α-cristobalite SiO2(101) with a single-silanol density of 4.9 nm⁻², band of the Si-O stretch of OH bonded to Hf and Si (one mode per cell) at the reacting site after the step O-HfCl3* + HCOOH → O-HfCl2(O2CH)* + HCl (earlier: HfCl4 binds at O-H and loses Cl as HCl), 1.6 nm² cell; DFT (PBEsol) (remark: not checked against measurements; another conformer than in r2SCAN+rVV10; the product may have lower forms); I_IR per cell (E ⊥ surface) 40 km/mol
antipolar Pbca-Hf0.5Zr0.5O2 with 12.5% of the host cations replaced by yttrium and 3.12% of the oxygen sites left vacant to compensate, clamped to the polar phase's (001) plane at +2% biaxial strain, in its own lowest orientation, one quasi-random Hf14Zr14Y4O62 cell; r²SCAN+rVV10; average Bader charge of Y 2.25 e; average Bader charge of Hf 2.72 e; average Bader charge of Zr 2.68 e; average Bader charge of O -1.36 e
monoclinic HfO2 [#14], Sc_Hf-Ta_Hf associate, in its lowest form at each charge; DD-r²SCAN (remark: its two charges lie on unlike sites or axes; not checked against measurements); (+/0) defect level above the top of the valence band 0.86 eV; pressure coefficient of the energy separation from the VBM up to the (+1/0) level -1 meV/GPa; pressure dependence of the (+1/0) level depth below E_C, d(E_C − E_T)/dP 8 meV/GPa
wurtzite AlN [#186], Hf_Al-Mg_Al associate, in its lowest form at each charge; DD-r²SCAN (remark: its two charges lie on unlike sites or axes; not checked against measurements); (+/0) defect level above the top of the valence band 0.71 eV; pressure coefficient of the energy separation from the VBM up to the (+1/0) level -7 meV/GPa; pressure dependence of the (+1/0) level depth below E_C, d(E_C − E_T)/dP 50 meV/GPa
amorphous Ga2O3, Ga atom (bonded to 6 O at 1.95 to 2.13 Å), defect-free, quenched sample 5; HSE06 on r²SCAN geometries (remark: such values missed their lab check; a learned potential made the glass; the sign means little, as η is near 1); quadrupole interaction constant C_Q of the ⁷¹Ga nucleus -4.2 MHz
adsorbed BH2 on Ir(111) with preadsorbed Cl at 7.8 atoms/nm², 1.03 nm² cell; rev-vdW-DF2 (remark: the layer rearranges into a higher form than its reference, and a lower one may exist; an adsorbed state may be short-lived; the search may have missed a lower arrangement of the layer); total net Bader charge summed over the adsorbate atoms 0.29 e; adsorption-induced work function change -0.18 eV; highest unscaled harmonic adsorbate frequency ω_max 2553 cm-1
zinc-blende GaAs [#216], Be_Ga-V_As associate, net spin 0 μB at charge 0 and 1 μB at charge -1, in a metastable form at charge 0; HISS (remark: one charge is never the lowest (negative U); such values missed their lab check); E_abs for electron photoemission to the conduction band from q = -1 (vertical) 0.80 eV; vertical optical emission energy, defect to valence band, charge -1 before capture 0.91 eV
excess Rh atom in non-crystalline Ta3N5, Fermi level at mid-gap; PBEsol on r²SCAN geometries (remark: not checked against measurements; a learned potential made the glass); most stable charge state 3 e
zinc-blende InP [#216], Pt_i, neutral, 1e20 defects/cm³; PBEsol (partly with r²SCAN force constants) + T-matrix and Boltzmann transport (remark: the same calculation in r2SCAN missed its lab check; from a small supercell, whose images affect the defect strongly; rough, as an atom is too loosely held to be harmonic); mean defect-induced phonon scattering rate at 0.5 THz 3.9 ns⁻¹; mean defect-induced phonon scattering rate at 1 THz 33 ns⁻¹; mean defect-induced phonon scattering rate at 1.5 THz 76 ns⁻¹; mean defect-induced phonon scattering rate at 2 THz 86 ns⁻¹; mean defect-induced phonon scattering rate at 3 THz 74 ns⁻¹
S_Si defect 5.0 Å beneath the Ni/Si-terminated (010) surface of NiSi, axes b < a < c; BEEF-vdW on rescaled rev-vdW-DF2 geometries (remark: the same calculation in rev-vdW-DF2 missed its lab check on pure metals); S_Si defect formation energy with chemical potentials from gas-phase H2S minus H2 for S and the elemental solid for Si 1.07 eV
Mo [#229], brittle cleavage along a (100) sheet of La solutes occupying Mo lattice sites, 2.52 La per nm² or 1 per 4 primitive cells of the plane, neutral cell, cut between atomic planes 1.58 Å apart; r2SCAN meta-GGA (remark: this method missed its lab check; r2SCAN probably overstates the clean faces' magnetism); relaxed ΔW_sep per La atom (bulk-to-surface E_seg, negative if embrittling) -5.25 eV; relative change in relaxed work of separation with respect to the pure crystal -31.1 %
HfZrO4 [#7], Ga_Hf-N_O associate, polar orthorhombic phase, Hf and Zr in alternate (001) planes, charge +1, spin 1/2, on the O site with 2 Hf and 1 Zr at a mean 2.11 Å, about C1 symmetry, nucleus: Zr with 7 O at 2.04 to 2.31 Å, 3.08 Å from the atom with the most spin; r²SCAN on HSE06 geometries (remark: the isotropic part is numerically unsure by about 3 MHz; the isotropic part lacks core polarization; in a test radical the isotropic part was over 25% off the all-electron value); isotropic ⁹¹Zr HFCC -18.4 MHz
NbC [#225], gold diffusing by the vacancy mechanism, on C's site, paired with a vacancy of C; optB86b-vdW on r²SCAN geometries (remark: the same calculation in r2SCAN missed its lab check); extrinsic diffusion activation energy (fixed vacancy concentration) 3.32 eV
the gas-phase protolysis RuCl2(CO)3 + HI → RuClI(CO)3 + HCl; PBE0-D3(BJ)//ωB97X-D3(BJ) (remark: the same calculation in ωB97M-V missed its lab check on activation energies; the saddle lies below the separated products); ΔH‡(298 K) relative to separated reactants on the singlet surface -72.8 kJ mol⁻¹
added Cr atom in a-SiCN:H (H content 39 at.%), charge +1, Fermi level at mid-gap, mean over cells' lowest sites; r2SCAN meta-GGA (remark: not checked against measurements; the glass is a bond-switching model); dissolution energy relative to bulk Cr 2.28 eV; dissolution energy with respect to a free Cr atom -1.21 eV
yttrium aluminum garnet (Y3Al5O12), Co_Y; HSE06 hybrid DFT (remark: less sure for a partly filled d or f shell; the host's gap may be too narrow; this method missed its lab check); (+/0) defect level above the top of the valence band 0.72 eV; (+/0) defect level below the bottom of the conduction band 5.56 eV; (0/-) defect level above the top of the valence band 1.79 eV; (0/-) defect level below the bottom of the conduction band 4.49 eV; (-/2-) defect level above the top of the valence band 5.92 eV; (-/2-) defect level below the bottom of the conduction band 0.36 eV
TiSi2 [Cmcm], Cr migration by the interstitial mechanism, axes a < c < b; PBEsol on r²SCAN geometries; magnetic moment of Cr at the transition state 0.78 μB
Al(C2H5)3_ads + CuCl_ads → Al(C2H5)3Cl_ads + Cu_ads on mixed Al/Cu-terminated η2-CuAl(001) (b < c < a); harmonic transition-state theory on rev-vdW-DF2 (remark: this method missed its lab check on barriers; only an estimate, as no saddle converged); log10 of the forward rate coefficient in s⁻¹ per surface site at 200 °C, for unit coverages of the reactants 4.0; log10 of the forward rate coefficient in s⁻¹ per surface site at 300 °C, for unit coverages of the reactants 5.4; log10 of the forward rate coefficient in s⁻¹ per surface site at 400 °C, for unit coverages of the reactants 6.4; common logarithm of the rate constant of the back reaction in s⁻¹ per site, at 300 °C and unit coverages 8.8
SiH3(NMe2) adsorbed on β-Si3N4(0001) with 6.0 Si-H and 6.0 NH per nm², coverage 0.67 per nm², intact; r²SCAN+rVV10; q_ads (Bader, net) 0.01 e; VL shift upon adsorption -0.16 eV
Ru [#194], Br adatom on the (0001) surface, unreconstructed, with the B step (close-packed, with a triangular microfacet), on the vicinal (01-19) surface with terraces 10.5 Å wide on average, between A and B steps in turn, one Br per 8.1 Å of step, with Br at the step, in an fcc hollow, bonded to 2 Ru of the step's edge and 1 Ru of the terrace; DFT (PBEsol) (remark: not checked against measurements); ΔE vs. lowest-energy terrace site -0.22 eV
isolated slab with 6 metal-atom layers built from bulk ferroelectric Pca21 ZrO2 in the (001) orientation, polar axis c, 1×2 cell, with 2 × (OH⁻ added on the positive face and H⁺ added on the negative face), doped with 2 Nd for Zr and 1 O vacancy per 53 Å² cell, dopants in the middle layers; PBEsol on r²SCAN+rVV10 geometries (remark: not checked against measurements; includes a rearrangement of a face); Nd doping energy relative to hexagonal Nd2O3 as reactant and monoclinic ZrO2 as product -0.100 eV per Nd
Si-I, Pt_Si-O_i associate, net spin 1 μB at charge +1 and 0 μB at charge 0; DD-r²SCAN (remark: such values missed their lab check); vertical emission energy for radiative capture of an electron by the defect in charge state +1 0.92 eV; E_abs for electron photoemission to the conduction band from q = 0 (vertical) 1.14 eV; vertical photoionisation energy for hole release from charge state +1 0.23 eV
amorphous oxide of Ga and Zn in the atomic ratio 5:1, O atom (neighbours Ga at 1.86 Å (which has 4 O), Ga at 1.89 Å (4 O), Ga at 1.93 Å (5 O); 2.45 Å from the defect) at interstitial H (charge -1; as H on metal; nearest metals Ga at 1.7 Å, Ga at 1.8 Å, Ga at 2.8 Å, Ga at 3.0 Å and Ga at 3.6 Å); r2SCAN meta-GGA (remark: not checked against measurements; a learned potential made the glass; usually not the lowest form at this charge; includes a lasting rearrangement of the glass; without the cell's charged background, about 0.2 eV higher per unit of positive charge; with the core hole its sign may differ); initial-state chemical shift of the O 1s binding energy from its mean in the defect-free film -0.35 eV; ΔE_B(O 1s, initial state) with respect to the same site in the defect-free cell -0.62 eV
COH adsorbed on Al-terminated NiAl(100); optB88-vdW//rev-vdW-DF2 (remark: the same calculation in rev-vdW-DF2 missed its lab check; some starts fell apart, so it may be short-lived); ΔE_form with CH4, H2O and H2 gases as the energy reference 1.62 eV
saddle point for breaking the Sn-O bond of the Sn(OH)3-OSn(OH)3 cluster (SnO2 model) by the OH⁻ anion in water, 4 further explicit waters, etchant at 1 mol/L, hydrolysis; at this point: Sn-O breaks; ωB97M-V/SMD//B3LYP-D4; Wiberg bond index of the Sn–O bond to the leaving group 0.05
MoSi2 [I4/mmm], Rh migration by the vacancy mechanism, on Mo's site, paired with a vacancy of Mo; r2SCAN meta-GGA (remark: not checked against measurements; an upper bound; activation energies built on it missed their lab check); activation energy for migration within the (001) plane 6.06 eV; upper bound on the migration barrier for three-dimensional diffusion 7.38 eV; highest saddle-point energy for solute jumps, relative to the most stable solute–vacancy pair 3.86 eV
4H-SiC, B_C-F_i associate, 4H polytype, charge -1, spin 1/2, on the quasi-cubic site of C, about Cs symmetry, nucleus: B with 4 Si at 1.91 to 2.03 Å and 1 F at 2.14 Å, part of the defect and with the most spin; DD-PBE0 on HSE06 geometries (remark: this charge is never the stable one); isotropic hyperfine parameter a for ¹¹B 27.6 MHz; A_dip(¹¹B) (A∥ = A_iso + 2A_dip) 29.2 MHz; nuclear quadrupole coupling constant of ¹¹B 2.02 MHz; local spin population from Voronoi analysis 0.401 electrons
amorphous In-Ga-Zn oxide (In:Ga:Zn = 1:3:6), O atom (of a hydroxyl; neighbours Zn at 2.05 Å (which has 4 O), Zn at 2.06 Å (4 O), Zn at 2.09 Å (4 O); H at 1.005 Å; 1.0 Å from the defect) at interstitial H (charge +1; as a hydroxyl; nearest metals Zn at 2.3 Å, Zn at 2.4 Å, Zn at 2.8 Å, Zn at 2.9 Å and In at 2.9 Å), 1 eV broadening, energy scale calibrated to ZnO's measured peak; LAK with a full core hole on r²SCAN geometries (remark: such values missed their lab check; a learned potential made the glass); leading-edge position of the O K-edge XAS at σ_abs = 0.25 Mb 533.48 eV; normalized first moment of the O K-edge XAS spectrum over 528–548 eV 539.45 eV; O K-edge NEXAFS peak position (1st of 3) 537.0 eV; O K-edge absorption peak energy (2nd of 3 peaks) 539.2 eV; O K-edge XAS peak energy E_peak (3rd of 3) 546.2 eV
Si–Si bond rupture on H₂O attack in aqueous medium (silicon represented by the cluster SiH(SiH3)2–SiH3), no further explicit waters, etchant at 1 mol/L, direct path with no adduct; PBE0-D3(BJ)/SMD//B3LYP-D4 (remark: this method missed its lab check); Gibbs energy change ΔG for forming the prereaction complex from the separated reactants at 25 °C 7.0 kJ mol⁻¹; free energy of the activated complex relative to the isolated reactants, Si-O bond forming as the Si-Si bond breaks with H transfer, 25 °C 180.5 kJ mol⁻¹; G_rel of the product complex (25 °C, reference: infinitely separated reactants) -15.4 kJ mol⁻¹
amorphous In2O3, O atom (of a hydroxyl; neighbours In at 2.23 Å (which has 5 O), In at 2.31 Å (5 O), In at 2.38 Å (5 O); H at 0.980 Å; 0.98 Å from the defect) at interstitial H (charge +1; as a hydroxyl; nearest metals In at 2.6 Å, In at 2.7 Å, In at 2.8 Å, In at 2.9 Å and In at 2.9 Å); LAK with a full core hole on r²SCAN geometries (remark: such values missed their lab check; a learned potential made the glass); O K-edge onset energy relative to that of the same atom in the defect-free cell 2.34 eV; ΔE_centroid (O K-edge XAS, relative to the same atom without the defect) 0.98 eV
non-crystalline In–Ga–Zn oxide with [In]:[Ga]:[Zn] = 4:2:3, O atom (bonded to 2 In and 1 Zn; 2.87 Å from the defect) at an O vacancy holding one H (charge -1; as H on metal; the missing O was bonded to 2 In and 2 Zn; nearest metals In at 1.7 Å, In at 2.1 Å, Zn at 2.3 Å, Zn at 2.3 Å and In at 3.2 Å); HSE06 on r²SCAN geometries (remark: such values missed their lab check; a learned potential made the glass; metals trap two of the electrons, and in HSE06 such forms are almost never as stable as charge +1); ¹⁷O quadrupolar coupling constant C_Q 5.77 MHz
polar Pca2₁ orthorhombic ZrO2, clamped to the polar phase's (011) plane at -2% biaxial strain, in its own lowest orientation; r²SCAN+rVV10 (remark: not checked against measurements); energy difference from the polar Pca2_1 film, E − E_film(Pca2_1) 0.0 meV per formula unit